DFT results

We ran PBEsol on AuAg2Bi (P-6m2) and found that its bulk resistivity × MFP, c direction is 12.49 10⁻¹⁶ Ω m².